Calculated properties

Crystal, Space group, System, Theory, Remark, Result
Mo₄V₂LiN₈, #63, -, DFT (PBEsol), -, shear elastic modulus 179 GPa; elastic modulus (E) 441 GPa
PdCuO₂, #131, -, r²SCAN+U+rVV10, -, shear elastic modulus 27.2 GPa; elastic modulus (E) 77.6 GPa
Fe5B2P, I4/mcm, -, DFT (r2SCAN), -, theoretical band gap 0.00 eV
CrIn₂O₃, #1, -, r²SCAN+U, -, heat of formation -1.73 eV atom⁻¹
Cu7PdO6, C2/m, -, r²SCAN+U, -, ρ_calc 6.28 g cm⁻³; energy above the lowest-energy combination of other phases 25 meV atom⁻¹
AlMn₂AgTe₄, #5, -, r²SCAN+rVV10, -, heat of formation -0.42 eV atom⁻¹
CoSbO₆P, #70, -, r²SCAN+U+rVV10, -, average volume per atom 11.4 A^3/atom
VCaO₂, #227, -, DFT (r2SCAN), -, average volume per atom 11.5 A^3/atom
Fe9Si, R-3m, -, DFT (r2SCAN), -, heat of formation -0.10 eV atom⁻¹
FeK₄Te₃, #9, -, DFT (r2SCAN), the magnetic order is undecided, magnetic moment 0.10 μ_B/atom
Zr₆N₇, #63, -, DFT (r2SCAN), -, ρ_calc 6.76 g cm⁻³; energy above the lowest-energy combination of other phases 14 meV atom⁻¹; cohesive energy of the solid 7.07 eV atom⁻¹; D(EF) 0.20 per eV per atom
MnVH₄, #123, -, DFT (r2SCAN), -, heat of formation -0.17 eV atom⁻¹
Fe₃La₂O₇, #4, -, hybrid DFT (HSE06), -, theoretical band gap 2.44 eV
ordered In₀.₅Ga₀.₅Sb₂, #8, treated as non-magnetic, r²SCAN+rVV10, -, average volume per atom 31.1 A^3/atom
GeAs₂S₅, #2, -, r²SCAN+rVV10, -, average volume per atom 25.8 A^3/atom
AgLiF₄, #15, -, DFT (r2SCAN), -, ρ_calc 4.41 g cm⁻³; energy above the lowest-energy combination of other phases -47 meV atom⁻¹; cohesive energy of the solid 3.20 eV atom⁻¹